SnP (I4mm), (100) surface, 5.8 Å film
functional: PET-OMAD-S (machine-learned potential)
surface energy: 0.81 J/m2

Al2NiRu (P4/mmm, no. 123), (110) surface plane, 8.4 Å thick film
functional: PBEsol
mean distance to the nearest neighbour: 2.478 Å
distance between the film's outermost nuclei: 6.307 Å
shortest distance between two atoms: 2.412 Å

4H-elemental silver (P63/mmc, no. 194), (0001) surface plane, 4.7 Å thick film
functional: PBEsol
mean distance to the nearest neighbour: 2.873 Å
distance between the film's outermost nuclei: 2.357 Å
shortest distance between two atoms: 2.873 Å

ordered ZnS0.75Se0.25 (Cm, no. 8), (010) surface plane, 5.9 Å thick film
functional: PBE
electron affinity: 3.67 eV

Al3As2P (I-4m2, no. 119), (100) surface plane, 6.0 Å thick film
functional: PBE
electron affinity: 5.07 eV

HfPtS2Te2, sheet
functional: HSEsol
remark: doubtful
electron affinity: 4.45 eV

HfO8Sn3 (Immm, no. 71)
functional: RPBE
formation energy: -1.83 eV/atom

ordered Hf0.5Zr0.5O2 (I41/a, no. 88), (110) surface plane, 3.5 Å thick film
functional: HSE06@PBE
ionization potential: 7.14 eV

InN3ScY (I4mm, no. 107), (110) surface plane, 9.4 Å thick film
functional: r²SCAN
surface energy: 1.00 J/m2

CoFeNi (I4mm, no. 107), (100) surface plane, 3.7 Å thick film
functional: PBE
surface energy: 2.32 J/m2

zinc-blende boron antimonide
functional: PBEsol
birefringence (extraordinary less ordinary index): 0.000

CdHgSSe (P3m1, no. 156)
functional: HSEsol
calculated band gap: 0.71 eV

CoPd (R-3m, no. 166)
functional: WC
density of states within about 0.4 eV of the Fermi level: 1.149 states/eV per atom
spin polarisation near the Fermi level: -72.25 %
largest spin moment on one atom: 1.869 μB
experiment: CoPd (phase not stated): ordered moment = 2 μB (for Co, neutron diffraction)

Co2RuSi3V3 (Imm2, no. 44)
functional: MACE-MPA-0 (machine-learned potential)
remark: without LO-TO splitting
highest zone-center phonon: 320 cm-1

S2SnTe2W (Imm2, no. 44)
functional: revPBE
density of states within about 0.4 eV of the Fermi level: 0.445 states/eV per atom

L12 In3Sc, (111) surface plane, 5.1 Å thick film
functional: PW91
density of states within about 0.2 eV of the Fermi level: 0.967 states/eV per atom

GaIn2Sb3 (I-4m2, no. 119)
functional: PBE
lattice constant a: 4.605 Å
lattice constant c: 19.43 Å
density: 5.357 g/cm³
mean distance to the nearest neighbour: 2.795 Å
shortest distance between two atoms: 2.737 Å

BrIKRb (R3m, no. 160), neutral antisite bromine on the iodine sublattice (Br(I)), 28 atoms per supercell
functional: LDA
mean outward shift of the defect site's first shell of neighbours: -0.116 Å
largest shift of a host atom: 0.123 Å

KCrS2 (R-3m), Na substituting for K, 1 in 7
functional: LDA+U
calculated widest gap near the Fermi level: 1.319 eV
calculated gap between filled and empty levels: 1.319 eV

rock-salt zinc(II) oxide (Fm-3m, no. 225)
functional: PBE
lattice constant a: 4.326 Å
density: 6.676 g/cm³
mean distance to the nearest neighbour: 2.163 Å
shortest distance between two atoms: 2.163 Å
experiment: a = 4.28 Å (rock salt, high-pressure allotrope), density = 6.91 g/cm³ (rock salt)

Rh (metallic rhodium)
functional: LDA (VWN)
density of states within about 0.2 eV of the Fermi level: 1.261 states/eV per atom
mean Fermi velocity: 6.257 10⁵ m/s

ordered MoSe0.75Te1.25 (Pm, no. 6)
functional: PBE
density of states within about 0.4 eV of the Fermi level: 0.345 states/eV per atom

AlAs3GaIn (P3m1, no. 156), (11-20) surface plane, 8.2 Å thick film
functional: HSEsol
calculated band gap: 1.68 eV

LiSr3IrO6 (R-3c)
functional: PW91
magnetic moment: 0.18 μB/atom

monoclinic AlNbO4 (C2/m), (001) surface, 6.2 Å film
functional: PBEsol
mean distance to the nearest neighbour: 1.865 Å
distance between the film's outermost nuclei: 4.598 Å
shortest distance between two atoms: 1.786 Å

Al2In3N6Sc (C2/m, no. 12), (010) surface plane, 9.4 Å thick film
functional: PET-MAD-S 1.6 (machine-learned potential)
surface energy: 2.30 J/m2

AlGaO3 (R3c, no. 161), (11-20) surface plane, 4.9 Å thick film
functional: WC
ionization potential: 6.86 eV

AsBrW, phosphorus incorporated on the arsenic sublattice (P(As)) in a sheet, +2% in-plane biaxial strain, 1 in 12 substituted
functional: vdW-DF-cx
remark: doubtful
electron affinity: 5.32 eV

2H-tungsten telluride, nanosheet, 3-layer slab
functional: rev-vdW-DF2
mean distance to the nearest neighbour: 2.742 Å
height between the outermost atoms: 17.79 Å
mean spacing of the layers: 7.072 Å

η-AuSn4 (Ccce, no. 68), (001) surface plane, 13.3 Å thick film
functional: revPBE
density of states within about 0.2 eV of the Fermi level: 0.567 states/eV per atom

CdMgTe4Zn2 (Cm, no. 8), (010) surface plane, 6.6 Å thick film
functional: LAK
ionization potential: 5.50 eV

BiGaIn2P2 (P3m1, no. 156), germanium incorporated on the bismuth sublattice (Ge(Bi)), on 1 of 4 sublattice sites
functional: PBEsol
remark: doubtful
substitution energy: -0.27 eV